DFT results

[G0W0 from r2SCAN, before the exciton] beta-tantalum oxide nitride: calculated G0W0 band gap without excitonic effects = 3.04 eV
[r2SCAN+rVV10] dibismuth tetroxide [C2/c], (2 0 -1) surface plane: specific surface energy = 1.12 J m-2
[r2SCAN+rVV10] In2TeS4 [I4/m]: density = 4.51 g cm⁻³, decomposition energy (negative if stable) = 48 meV/atom, atomisation energy per atom = 3.38 eV/atom
[r2SCAN] LuRhO3 [Pnma]: density = 9.79 g cm⁻³, decomposition energy (negative if stable) = -32 meV/atom, atomisation energy per atom = 6.07 eV/atom
[r2SCAN] CaPt3Ge [P4mm]: density = 12.53 g cm⁻³, decomposition energy (negative if stable) = -17 meV/atom, atomisation energy per atom = 5.44 eV/atom, DOS(E_F) = 0.23 per eV per atom
[r2SCAN] ZrBi [Cmcm], face: (0 0 1), rich: Bi: surface energy of the most stable (001) termination in the Bi-rich limit = 0.67 J m-2, work function Φ of the lowest-energy (001) surface termination at the Bi-rich limit = 4.50 eV
[r2SCAN+rVV10] BaZrTeO6 [P312]: mean surface energy of the equilibrium morphology = 0.99 J m-2, fraction of the Wulff shape covered by the predominant {hkl} family = 40 %, flatness of the minimum-surface-energy crystal shape = 1.38, elongation of the crystal's equilibrium form = 1, ECS sphericity = 0.93, ΔE_f (5 nm particle) = -2.452 eV/atom
[r2SCAN+rVV10] CaMnC [P4/nmm]: volume per atom = 16.2 Å3/atom
[r2SCAN] SrCaTi2O6 [Pmc2_1]: shear modulus G = 92 GPa, Young's modulus = 230 GPa
[r2SCANh] AgCu7In8S16 [I-4]: volume per atom = 21.6 Å3/atom
[PBEsol] low-temperature LaIr2Si2, (1 0 4) surface plane: specific surface energy = 1.76 J m-2
[the study of a defect (r2SCAN, along one configuration coordinate)] M'-type yttrium orthotantalate, Ba incorporated on the Y sublattice: full width at half height of the defect luminescence band at 300 K = 0.66 eV, Huang-Rhys factor of the defect = 22.1
[HSE06+D3] Sn8Si(SCN)7NSF8 [Cm]: calculated VBM–CBM gap = 2.50 eV
[r2SCAN] BiNiSe [P2_13]: density = 9.57 g cm⁻³, decomposition energy (negative if stable) = 14 meV/atom, atomisation energy per atom = 3.40 eV/atom, DOS(E_F) = 0.46 per eV per atom
[r2SCAN] PrFeSi [P4/nmm]: density = 6.20 g cm⁻³, decomposition energy (negative if stable) = 70 meV/atom, DOS(E_F) = 0.68 per eV per atom
[r2SCAN] SmCuW2O8 [P-1], (1 1 -2) surface plane: specific surface energy = 0.68 J m-2